Calculations on a Ga atom (bonded to 4 O; 3.39 Å from the defect) at an O vacancy (charge +2; the missing O was bonded to 2 Ga and 1 Zn; nearest metals Ga at 1.9 Å, Ga at 2.1 Å, Zn at 2.5 Å, Ga at 3.4 Å and Ga at 3.5 Å) in amorphous gallium zinc oxide with an atomic Ga:Zn ratio of 2:1 with LAK on r2SCAN geometries (remark: such values missed their lab check; a learned potential made the glass) yield a quadrupole coupling C_Q of ⁷¹Ga of 25.3 MHz.
With rev-vdW-DF2, we obtain for Cl-precovered Ru(0001) (5.9 Cl per nm²) with adsorbed (CH3)2NNH2 (surface cell area 1.02 nm²) a shortest bond from adsorbate N to surface Ru of 2.20 Å, a C-N bond length within the adsorbate of 1.46 Å and a N-N bond length within the adsorbate of 1.45 Å.
With hybrid DFT (HSE06), we obtain for V(Te) in ZnTe (zinc telluride) (space group F-43m) (lowest formation energy configuration for each q) (remark: not checked against measurements) a relaxation volume (charge 0) of -12.8 Å³, a slope of the formation energy with tensile biaxial strain in the (001) plane (charge 0, minimum over orientations) of 15 meV/%, a slope of the formation energy with tensile biaxial strain in the (001) plane (charge 0, maximum over orientations) of 75 meV/%, a slope of the formation energy with tensile strain under uniaxial stress along [110] (charge 0, minimum over orientations) of -1 meV/% and a slope of the formation energy with tensile strain under uniaxial stress along [110] (charge 0, maximum over orientations) of 75 meV/%.
With HSE06 (partly with r2SCAN force constants) + T-matrix and Boltzmann transport, we obtain for Co(i) in cubic gallium arsenide (1 × 10^20 defects per cm^3, each with charge +1 and 2 unpaired electrons, no phonon scattering by free carriers) (remark: the same calculation in r2SCAN missed its lab check on dopants that give free carriers; the defect's scattering is probably a little low; leaves out scattering by the defect's spin or reorientation) a lattice thermal conductivity at 200 K of 52.5 W/(m K), a lattice thermal conductivity at 400 K of 27.1 W/(m K) and a lattice thermal conductivity at 600 K of 18.0 W/(m K).